reaction Rh(acac)(cod)* + O* → Rh(cyclo[CCH2CH2CHCHCH2CH2CH])(acac)* + OH* on Rh(211) precovered with 7.9 O per nm², 1.78 nm² cell, acac: acetylacetonate, cod: 1,5-cyclooctadiene by r²SCAN+rVV10//rev-vdW-DF2 (remark: the same calculation in rev-vdW-DF2 missed its lab check on clean surfaces' barriers; the barrier may be too high, as the path starts above the reactants' lowest state; the layer rearranges into a higher form than its reference, and a lower one may exist; the clean surface was searched harder than the layer; the slab's lower magnetic state isn't used; it binds differently on the clean surface; the clean surface's cell may differ in width) => coverage-induced shift of the transition-state energy from its clean-surface value, both relative to the gas phase 3.72 eV
Si(100)-(2×1), with one H on each dimer atom, etch step (*Si)2(*SiH)SiH + H2O2(g) → (*Si)(*SiH)SiH(OH) + *Si(OH) (H2O2 breaking the Si-Si back bond; doped with P; P in place of a subsurface Si, two bonds from the site), 1.18 nm² cell by r²SCAN+rVV10 (remark: a state is metallic, and so sensitive to the k-mesh; for very heavy doping, and the dopant's effect is uncertain by about 0.1 eV) => zero-point vibrational energy (ZPVE) contribution to the reaction energy from isolated reactants to product 0.07 eV
reactant complex of the gas-phase ligand exchange SiH3N(CH3)2 + Ga(CH3)3 → SiH2(CH3)(N(CH3)2) + GaH(CH3)2, singlet by ωB97X-D3(BJ) => entropy relative to the separated reactants at 298 K and 1 bar -193.1 J/(mol K), N–Ga bond length (additional bond between the reactants) 2.19 Å, Mayer bond index of the additional N–Ga bond joining the two reactants 0.31, sum of Hirshfeld atomic charges Σq over the fragment from reactant 1 0.25 e
RuSi (Pm-3m, #221), in uniaxial strain normal to (111), lateral lattice held by DFT (PBEsol) (remark: past the first instability in r2SCAN) => σ_true at 63% tensile strain 35.4 GPa, σ_true at 66% tensile strain 35.2 GPa
MoSi₂ deposited by thermal ALD (MoCl₅ pulse, then SiH₄ pulse) on Mo/Si-terminated tetragonal MoSi₂(110), doses: 10 Pa for 2 s then 100 Pa for 10 s, with 5 s purges by a mean-field microkinetic model on r²SCAN+rVV10//rev-vdW-DF2 (worse than guessing on published processes) (remark: this model missed its lab check; some by-products' volatility is assumed; no growth of MoSi2; that may be false, as this functional puts deposition too far uphill; the amount may depend on the film's assumed reach) => net Mo gain per ALD cycle at a substrate temperature of 400 °C 0.0075 atoms/nm², net Si gain per ALD cycle at a substrate temperature of 400 °C 0.015 atoms/nm²
AlH(CH₃) adsorbed on the Cl-precovered (7.8 nm⁻²), Al/Ir-terminated IrAl(110) surface, 1.02 nm² cell by r²SCAN+rVV10//rev-vdW-DF2 (remark: the same calculation in rev-vdW-DF2 missed its lab check on clean surfaces; the layer rearranges into a higher form than its reference, and a lower one may exist; a bond is so stretched that an adsorbate may be little more than its pieces) => change in adsorbate binding energy from the clean surface (positive = weakened, negative = strengthened) 0.24 eV
aqueous Hf(OH)₃-OHf(OH)₃ + HF reaction (Hf–O cleavage, HfO₂ cluster model), 2 further explicit waters, etchant at 1 mol/L, a path on which the metal first binds the new group by LC-ωPBE-D3(BJ)/SMD//B3LYP-D4 (remark: this method missed its lab check; includes the metal's uptake of water; the metal may hold too few waters; forms with a further bridge, which can be much lower, were left out) => ΔG_RC relative to isolated reactants (T = 25 °C) -54.0 kJ/mol, ΔG_TS1 referenced to the separate reactants (Hf–F bond making and H transfer, T = 25 °C) -36.2 kJ/mol, ΔG(INT) relative to isolated reactants (bond unbroken, new metal-bound group other than H₂O, T = 25 °C) -121.4 kJ/mol, ΔG(isolated reactants → transition state 2) for cleavage of the Hf–O bond at 25 °C -69.9 kJ/mol, Gibbs free energy of the product complex relative to the separated reactants at 25 °C -72.6 kJ/mol
tetragonal (P42/nmc) Hf₀.₅Zr₀.₅O₂:Sc with Sc at a cation-site fraction of 12.5% and compensating V_O at an O-site fraction of 3.12%, clamped to the polar phase's (111) plane at 0% biaxial strain, in its own lowest orientation, one quasi-random Hf14Zr14Sc4O62 cell by DFT (PBEsol) (remark: the same calculation in r2SCAN+rVV10 missed its lab check) => energy above the polar Pca2_1 film 5.5 meV per formula unit
α-quartz SiO₂(0001), geminal silanol density 9.7 nm⁻², gain peak (mostly the umbrella of CH3 bonded to Si) in the infrared difference spectrum (after less before, reacting groups only, field normal to the surface, 20 cm-1 line width) of the step O-H* + SiMe3(NMe2) → O-SiMe3* + HNMe2, 1.4 nm² cell by r²SCAN+rVV10 (remark: not checked against measurements; the product may have lower forms) => increase in I_IR per cell, reported as one line of the same peak amplitude 17 km/mol
4H-SiC, Si-on-C antisite paired with an O substitutional on C (Si_C–O_C), 4H polytype, charge +1, spin 1/2, on the hexagonal site of C and the quasi-cubic site of C, about Cs symmetry, nucleus: Si with 4 C at 1.85 to 1.88 Å, 2.93 Å from the atom with the most spin, mean of 2 alike by DD-PBE0 on HSE06 geometries (remark: this charge is never the stable one; the isotropic part lacks core polarization) => isotropic HFCC of ²⁹Si -32.7 MHz, ²⁹Si anisotropic hyperfine parameter b (with A∥ = a + 2b) -1.84 MHz
a-In-Zn-O (cation ratio In:Zn = 2:1), O atom (bonded to 2 In and 1 Zn; to 3 In and 1 Zn without the defect; 1.63 Å from the defect) at an O vacancy (charge 0; the missing O was bonded to 3 In and 1 Zn; nearest metals In at 2.0 Å, In at 2.1 Å, In at 2.5 Å, Zn at 2.8 Å and In at 3.0 Å) by HSE06 on r²SCAN geometries (remark: such values missed their lab check; a learned potential made the glass; it may ionize in a larger cell) => ¹⁷O NMR quadrupolar coupling parameter C_Q -4.80 MHz
AlH3(N(CH3)3) adsorbed on Al-terminated θ-CuAl2(001) precovered with 3.3 (Cp) per nm², 1.83 nm² cell by rev-vdW-DF2 (remark: this method missed its lab check on clean surfaces; the surface itself rearranges; an adsorbed state may be short-lived; the search may have missed a lower arrangement of the layer; the clean surface's cell may differ in width) => change in adsorbate binding energy from the clean surface (positive = weakened, negative = strengthened) 0.83 eV
a-In-Zn-O (cation ratio In:Zn = 1:2), O atom (neighbours Zn at 2.02 Å (which has 4 O), In at 2.12 Å (5 O), Zn at 2.16 Å (5 O), In at 2.19 Å (4 O); 2.85 Å from the defect) at an O vacancy (charge 0; the missing O was bonded to 2 In and 1 Zn; nearest metals Zn at 1.6 Å, In at 1.7 Å, In at 1.8 Å, In at 3.3 Å and Zn at 3.6 Å), 1 eV broadening, energy scale calibrated to ZnO's measured peak by r²SCAN with a full core hole (remark: not checked against measurements; a learned potential made the glass) => oxygen K-edge photoabsorption cross section at peak 1 of 5 0.63 Mb, cross section at the 2nd of 5 maxima in the O K-edge NEXAFS 0.98 Mb, maximum cross-section of the 3rd of 5 peaks in the O K-edge absorption spectrum 0.74 Mb, maximum cross-section of the 4th of 5 peaks in the O K-edge absorption spectrum 0.50 Mb, maximum cross-section of the 5th of 5 peaks in the O K-edge absorption spectrum 0.44 Mb
step CH₃CH₂I* → CH₃CHI* + H* on TMM-precovered Ru(0001) (2.9 TMM/nm²), 1.02 nm² cell, tmm: trimethylenemethane by rev-vdW-DF2 (remark: this method missed its lab check on clean surfaces' barriers; it binds differently on the clean surface; the clean surface's value is doubtful; further bonds break past the saddle) => coverage-induced shift of the transition-state energy from its clean-surface value, both relative to the gas phase 2.28 eV
IrO₂ (P4₂/mnm, #136), one P atom captured by the Ir monovacancy, P next to 6 O by RPBE on rescaled r²SCAN geometries (remark: not checked against measurements) => interstitial P–vacancy binding energy without zero-point correction (positive = attractive) 5.68 eV, trapping energy of interstitial phosphorus at the vacancy (positive if trapping is favourable, including r2SCAN zero-point energy) 5.72 eV
vitreous As₂Se₃, reaction As-As + HCl → As-Cl + H-As of one molecule with one As-As bond, at one 2.5 Å bond picked as typical, with the attacked As bonded to 2 Se and 1 As, and the leaving As to 2 Se and 1 As at angles of 89° and 101° to the bond by transition-state theory on r²SCAN+rVV10 (remark: not checked against measurements; a learned potential made the glass; may be several orders of magnitude too high; the highest of 2 saddles; no tunnelling or back reaction) => log10 of the rate constant in s⁻¹ from the pre-reaction complex at 25 °C -2.4, log10(r/s⁻¹) for the per-bond rate r at 25 °C and an equilibrium gas pressure of 1 bar -13.3
interstitial H in a-InGaZnO₄ cooled at a rate of 3 K ps⁻¹, 168-atom sample no. 2 by r²SCAN + transition-state theory (remark: a learned potential made the glass; not checked against measurements) => hydrogen/deuterium diffusion coefficient ratio, D_H/D_D, at 100 °C 1.7, hydrogen/deuterium diffusion coefficient ratio, D_H/D_D, at 200 °C 1.6, hydrogen/deuterium diffusion coefficient ratio, D_H/D_D, at 300 °C 1.4
antipolar orthorhombic (Pbca) Hf0.5Zr0.5O2 with Sr on 3.12% of the cation sites and Ta on 6.25% of the cation sites, stress-free, one quasi-random Zr15Hf14Ta2SrO64 cell by HSE06 on r²SCAN+rVV10 geometries (remark: not checked against measurements) => relative energy with respect to the ferroelectric Pca2_1 phase -11.2 meV per formula unit
wurtzite AlN (P6₃mc, #186), N vacancy defect paired with a Zn substitutional on Al (Vac_N–Zn_Al), net spin 1 μB at charge -1 and 0 μB at charge -2 by r2SCAN meta-GGA (remark: a lower electronic state was found; one charge would lose its carrier to a band; such energies were too low in their lab check) => optical ionization energy (vertical) for electron detrapping from charge -2 0.78 eV, vertical optical emission energy, defect to valence band, charge -2 before capture 4.13 eV
amorphous In-Ga-Zn oxide (In:Ga:Zn = 2:1:3), O atom (bonded to 1 In, 1 Ga and 2 Zn; 3.94 Å from the defect) at interstitial H (charge +1; as a hydroxyl; nearest metals In at 2.4 Å, Zn at 2.4 Å, Zn at 2.5 Å, Zn at 2.6 Å and Zn at 2.7 Å) by r2SCAN meta-GGA (remark: not checked against measurements; a learned potential made the glass; without the cell's charged background, about 0.2 eV higher per unit of positive charge; with the core hole its sign may differ) => O 1s XPS binding energy shift (initial-state approximation) referenced to the mean of all O sites in the defect-free film 0.54 eV, defect-induced initial-state shift in the O 1s binding energy of the same atom 0.47 eV
a single Al adatom at a close-packed step of V(110) by RPBE (remark: the same calculation in r2SCAN+rVV10 missed its lab check on metal adatoms; the program warned about an electronic state) => step-foot adsorption energy, E_ads = E(slab+atom) − E(slab) − E(atom) -3.961 eV
gaseous GeF2Cl, name: chlorodifluorogermyl radical by binary-encounter-Bethe (BEB) theory on G0W0 levels//ωB97X-D3(BJ) (remark: this method missed its lab check) => peak electron-impact TICS 8.22 Å²
Al substituting for Si at the symmetric Σ3 [1-10] tilt grain boundary with (112) boundary plane in fluorite CoSi₂, substituting on the most compressed Si site, one solute atom per 1.04 nm² by r2SCAN meta-GGA (remark: not checked against measurements) => solute segregation energy, referenced to a substitutional site in bulk CoSi₂ (negative values favour segregation) -0.26 eV
Zn on Hf's site near the interface of amorphous HfO2 on amorphous InGaZn4O7, 1.0 Å into the amorphous HfO2 from interface 2, at a site bonded to 7 O by r2SCAN meta-GGA (remark: one site in one model; involves a charge at which the stack's own anions bond to each other; not converged with the cell's size; the same calculation in HSE06 missed its lab check) => defect level (0/-2) above E_V of a-InGaZn₄O₇ 0.86 eV
HfSi2 (Cmcm), free-standing 1.82 nm thick (001) film, 10 atomic layers, 300 K, current along [1-10] by r2SCAN meta-GGA (remark: not checked against measurements) => ballistic Landauer conductance per width 4.44 G₀/nm, Sharvin conductance per unit area 0.189 ×10¹⁵ S/m², ratio of ballistic conductance per cross-sectional area to that of the bulk 0.779, electrical conductivity normalized to the bulk value for the same constant relaxation time 0.550
pristine Ni(111), recoil ejection of Ni from the surface, kick along the outward normal to the Ni atom, which has 9 Ni-Ni bonds to the surface and is outermost, 0.62 nm² cell at 0 K by r²SCAN molecular dynamics (remark: not checked against measurements) => estimated asymptotic outward kinetic energy of Ni for an initial recoil energy of 6.479 eV 0.28 eV, estimated asymptotic outward kinetic energy of Ni for an initial recoil energy of 8.567 eV 2.42 eV
Mo (Im-3m, #229), H_i–S_Mo defect pair, 108-site supercell by PBEsol on rescaled r²SCAN geometries (remark: not checked against measurements; only an order of magnitude, with no vibrational entropy) => common logarithm of the equilibrium pair formation constant at 100 °C (pairs over the product of unbound solutes, each normalised per host atom, at infinite dilution) 5.1, common logarithm of the equilibrium pair formation constant at 400 °C (pairs over the product of unbound solutes, each normalised per host atom, at infinite dilution) 2.8
a-In-Ga-O (cation ratio In:Ga = 1:5), Ga atom (bonded to 4 O; to 5 O without the defect; 2.13 Å from the defect) at an O vacancy holding two H (charge +2; as one H on metal and a hydroxyl; the missing O was bonded to 3 Ga; nearest metals Ga at 1.8 Å, Ga at 2.1 Å, Ga at 2.1 Å, Ga at 3.1 Å and Ga at 3.6 Å) by HSE06 on r²SCAN geometries (remark: such values missed their lab check; a learned potential made the glass) => ⁷¹Ga quadrupolar coupling constant C_Q 39.2 MHz
product complex (PC) for PtF₆ + HBr → PtBrF₅ + HF (protolysis, gas phase), triplet by ωB97X-D3(BJ) => entropy relative to the separated reactants at 298 K and 1 bar -106.1 J/(mol K), length of the shorter additional bond between the reactants (F-Br) 2.46 Å, MBO(F–Br) for the shorter additional inter-reactant bond 0.22, F–Br bond length for the longer additional bond between the two reactants 4.35 Å, F–Br Mayer bond order (longer extra bond linking the reactants) 0.13, F–H bond length (additional bond between the reactants) 1.52 Å
amorphous In-Ga-Zn-O (In:Ga:Zn = 3:1:2), metal with a share of the trapped electrons at an O vacancy (charge 0) by r²SCAN ΔSCF (remark: not checked against measurements; a learned potential made the glass; some sites include a lasting rearrangement of the glass) => ΔE_B(Ga 2p) relative to the Ga average in the defect-free film (mean of 6 sites where the atom is Ga) -0.32 eV, lower end of the range of Ga 2p binding-energy shifts ΔE_b at 6 Ga sites (zero at the Ga mean of the film without defects) -0.56 eV, highest Ga 2p core-level shift among 6 Ga sites, relative to the mean Ga 2p binding energy of the defect-free film -0.11 eV, 1-standard-deviation spread of the Ga 2p XPS chemical shift over the 6 sites at which that atom is gallium 0.21 eV
2H-MoTe₂, interstitial Cr (Crᵢ) by r²SCAN+rVV10 (remark: a lower state may be missing) => number of unpaired spins in charge state +2 4, number of unpaired spins in charge state +1 1, number of unpaired spins in charge state -1 3, m_loc(Cr), q = +2, PAW-sphere projection 3.40 μ_B, m_loc(Cr), q = +1, PAW-sphere projection 1.23 μ_B, m_loc(Cr), q = -1, PAW-sphere projection 2.09 μ_B
Al₃InAs₄ (P-43m, #215), Be substitutional on Al (Be_Al), an ordered alloy by DD-RSH-CAM (remark: this method missed its lab check) => most positive stable charge 0.00 e, lower limit of the stable charge states -1 e